| compound | case | functional | remark | result |
|---|---|---|---|---|
| TiN(111) with a mixed O/OH termination (O:OH = 2:1) filling all sites of the next N layer | surface O atom (bonded to 3 Ti; accepting an H bond from F; 0.1 Å below the adsorbate-free surface's top heavy atom) beside reacted ClF3 (split into Cl (on Ti), 2 × F (on Ti) and HF (with H from the slab, with no bond to the surface)), coverage 1.08 per nm² | r²SCAN+rVV10 | an idealized termination; other products may be lower | minimum bond distance r_min(O–Ti) 1.94 Å; largest bonded O–Ti distance 2.06 Å; accepted H-bond length (H···acceptor, F donor) 1.81 Å |
| pristine anatase TiO2(101) | surface O atom (bonded to 2 Ti, and to Si of the adsorbate; level with the adsorbate-free surface's top heavy atom) beside reacted SiMe3Cl (split into C3H9Si (on O) and Cl (on Ti)), coverage 0.86 per nm² | r²SCAN+rVV10 | other products may be lower | minimum bond distance r_min(O–Ti) 1.96 Å; largest bonded O–Ti distance 2.04 Å; r(O_surf–Si_ads) 1.69 Å |